DFT results

Task: estimate the DFT (r2SCAN) result for the gallium tin oxide Ga4SnO7 (Pmn2_1, no. 31).
Answer: average ħω_LO 55 meV

Task: estimate the r2SCAN+U result for the samarium titanium oxide SmTiO3 (Pnma, no. 62).
Answer: constant-volume specific heat capacity at 298 K 0.404 J g⁻¹ K⁻¹

Task: estimate the DFT (r2SCAN) result for warwickite MgGaO4B.
Answer: low-frequency dielectric constant 10

Task: estimate the r2SCAN+SOC result for p-type transport in BaMg2P2O8 (R-3, no. 148).
Answer: Seebeck coefficient α for a doping density of 1e+18/cm³ at room temperature 715 uV/K, Seebeck coefficient α for a doping density of 1e+19/cm³ at room temperature 517 uV/K, Seebeck coefficient α for a doping density of 1e+20/cm³ at room temperature 324 uV/K and Seebeck coefficient α for a doping density of 1e+21/cm³ at room temperature 154 uV/K